DFT results

Formula & System & Method & Remark & ⁷¹Ga quadrupole coupling constant (C_Q) [MHz] \\
\hline
amorphous InGaZnO4 (cooled at 3 K/ps) & Ga atom (bonded to 4 O; 3.81 Å from the defect) at an O vacancy holding one H (charge +1; as H on metal; the missing O was bonded to 3 In; nearest metals In at 2.1 Å, In at 2.1 Å, In at 2.2 Å, Zn at 2.9 Å and Ga at 3.4 Å) & HSE06 on r2SCAN geometries & such values missed their lab check; a learned potential made the glass & -18.7 \\